We ran LAK on r2SCAN geometries on an In atom (bonded to 6 O; 3.86 Å from the defect) at an O vacancy holding two H (charge 0; as two H on metals; the missing O was bonded to 2 Ga and 1 Zn; nearest metals Ga at 1.7 Å, Ga at 1.9 Å, Zn at 2.0 Å, Zn at 3.8 Å and In at 3.9 Å) in non-crystalline InGaZnO4 (remark: such values missed their lab check, which had only other elements; a learned potential made the glass; the sign means little, as η is near 1) and found that its ¹¹⁵In quadrupolar coupling constant C_Q is -216 MHz.

When an In atom (bonded to 5 O; to 6 O without the defect; 3.04 Å from the defect) at interstitial H (charge -1; as a hydroxyl; nearest metals Zn at 2.5 Å, Zn at 2.5 Å, In at 2.6 Å, In at 2.9 Å and In at 3.0 Å) in amorphous In-Ga-Zn oxide (In:Ga:Zn = 4:2:3) is calculated with LAK on r2SCAN geometries (remark: such values missed their lab check, which had only other elements; a learned potential made the glass; it may ionize in a larger cell; metals trap two of the electrons, and in HSE06 such forms are almost never as stable as charge +1), the ¹¹⁵In quadrupolar coupling constant C_Q is -310 MHz.

When an In atom (bonded to 5 O; 2.58 Å from the defect) at an O vacancy holding two H (charge +2; as one H on metal and a hydroxyl; the missing O was bonded to 4 In; nearest metals In at 2.1 Å, In at 2.5 Å, In at 2.8 Å, In at 2.9 Å and In at 3.5 Å) in non-crystalline In2O3 is calculated with LAK on r2SCAN geometries (remark: such values missed their lab check, which had only other elements; a learned potential made the glass), the ¹¹⁵In quadrupolar coupling constant C_Q is 348 MHz.

We ran LAK on r2SCAN geometries on an In atom (bonded to 5 O; 3.06 Å from the defect) at an O vacancy holding two H (charge 0; as two H on metals; the missing O was bonded to 1 In and 2 Ga; nearest metals Ga at 1.8 Å, In at 2.2 Å, Ga at 2.5 Å, Ga at 2.9 Å and Ga at 3.5 Å) in amorphous indium gallium oxide with an atomic In:Ga ratio of 3:1 (remark: such values missed their lab check, which had only other elements; a learned potential made the glass) and found that its ¹¹⁵In quadrupolar coupling constant C_Q is 233 MHz.

We ran HSE06 on r2SCAN geometries on an In atom (bonded to 5 O; 2.74 Å from the defect) at interstitial H (charge +1; as a hydroxyl; nearest metals Ga at 2.5 Å, In at 2.7 Å, Ga at 2.8 Å, Zn at 2.8 Å and In at 2.9 Å) in In-Ga-Zn oxide (amorphous, 2:2:1 metal atomic ratio) (remark: such values missed their lab check, which had only other elements; a learned potential made the glass; the sign means little, as η is near 1) and found that its ¹¹⁵In quadrupolar coupling constant C_Q is 280 MHz.

We ran r²SCAN on an In atom (bonded to 5 O and 1 H; to 6 O without the defect; 2.14 Å from the defect) at an O vacancy holding one H (charge -1; as H on metal; the missing O was bonded to 4 In; nearest metals In at 2.2 Å, In at 2.2 Å, In at 2.2 Å, In at 2.3 Å and In at 3.6 Å) in In-Ga-Zn oxide (amorphous, 10:1:1 metal atomic ratio) (remark: such values missed their lab check, which had only other elements; a learned potential made the glass; it may ionize in a larger cell; metals trap two of the electrons, and in HSE06 such forms are almost never as stable as charge +1) and found that its ¹¹⁵In quadrupolar coupling constant C_Q is 229 MHz and its ηQ is 0.82.

We ran HSE06 on r2SCAN geometries on an In atom (bonded to 6 O; 2.77 Å from the defect) at interstitial H (charge -1; as a hydroxyl; nearest metals In at 2.3 Å, In at 2.4 Å, In at 2.4 Å, In at 2.8 Å and In at 2.9 Å) in In-Ga-Zn oxide (amorphous, 3:1:2 metal atomic ratio) (remark: such values missed their lab check, which had only other elements; a learned potential made the glass; it may ionize in a larger cell; metals trap two of the electrons, and in HSE06 such forms are almost never as stable as charge +1) and found that its ¹¹⁵In quadrupolar coupling constant C_Q is -174 MHz.